gaseous GeBr3I⁻, doublet, anion of: tribromoiodogermane by ωB97X-D3(BJ) -> most positive spin population of an individual bromine atom from Hirshfeld analysis 0.21, I Hirshfeld spin population 0.35
gaseous InBr3(NCMe)⁺, doublet, cation of: (acetonitrile)tribromoindium by ωB97X-D3(BJ) -> most positive spin population of an individual bromine atom from Hirshfeld analysis 0.50, Hirshfeld spin population on the acetonitrile ligand 0.00
gaseous GaBr3(NHMe2)⁺, doublet, cation of: tribromo(dimethylamine)gallium by ωB97X-D3(BJ) -> most positive spin population of an individual bromine atom from Hirshfeld analysis 0.50, Hirshfeld spin population on the dimethylamine ligand 0
gaseous AlBr3(SMe2)⁺, doublet, cation of: tribromo(dimethyl sulfide)aluminium by ωB97X-D3(BJ) -> most positive spin population of an individual bromine atom from Hirshfeld analysis 0.49, Hirshfeld spin population on the dimethyl sulfide ligand 0.00